First-principles data

RPBE ΔSCF on r2SCAN+rVV10 geometries gives a surface Ti atom (bonded to 5 N, and to Br of the adsorbate; level with the adsorbate-free surface's top heavy atom; one of 4 alike) beside intact adsorbed SiBr4 on TiN(100) (clean surface) (surface coverage 0.86 nm⁻²) (remark: its lab check passed, but had no case like this; partly dissociated, with a bond stretched by over 18%; its calibration, in a metal, may not carry over; at best metastable, as a reacted form is lower) an EB(Ti 2p3/2) (EF = 0, calibrated to one experimental line) of 454.91 eV.